Calculated properties

Crystal, Symmetry, System, Theory, Remark, Isotropic ⁴⁵Sc hyperfine coupling a [MHz], Axial ⁴⁵Sc hyperfine coupling b (A∥ = a + 2b) [MHz]
polar orthorhombic hafnium(IV) oxide, "Pca2₁, No. 29", "scandium–tantalum complex (ScHf–TaHf), charge -1, spin 1/2, about C1 symmetry, nucleus: Sc with 7 O at 2.12 to 2.34 Å, part of the defect, 3.67 Å from the atom with the most spin", PBEsol on HSE06 geometries, transition-metal guests' couplings missed their lab check; the electron may be partly the host's own, 0.47, 0.46